- calcium indium tin nitride CaInSn2N2 (P-3m1): r²SCAN+rVV10 calculated band gap 0.00 eV
- Hf-Hg compound Hf2Hg (I4/mmm): HSE06 calculated band gap 0.00 eV
- lutetium yttrium oxide LuYO3 (R-3): r2SCAN calculated band gap 4.84 eV
- TiB4O2N4 (P-1): r²SCANh calculated band gap 1.56 eV